CuPt-ordered Ga2AsSb (11-20) [R3m, #160], thickness t = 4.2 Å / PBE / ionization potential 4.89 eV
In4As3Sb [I-42m, #121] / PBEsol / density 5.619 g/cm³ / mean distance to the nearest neighbour 2.661 Å / lattice constant a 6.202 Å / lattice constant c 12.38 Å / mean distance from As to its 4 nearest neighbours 2.650 Å